{"formula": "CdI2-type VCl2", "case": "v(V)^0 defect, μ_V at the V-rich limit", "xc": "r2SCAN+U+rVV10", "defect formation enthalpy ΔHf [eV]": 3.07}